Calculated properties

BaSi₆ (space group Cmcm, no. 63) by r²SCAN+rVV10 => maximum Drude plasma frequency 6.73 eV, maximum-to-median ratio of the three principal plasma frequencies 2.6
Y4IrI5 (space group C2/m) by r²SCAN+rVV10 => maximum Drude plasma frequency 1.80 eV, maximum-to-median ratio of the three principal plasma frequencies 2.7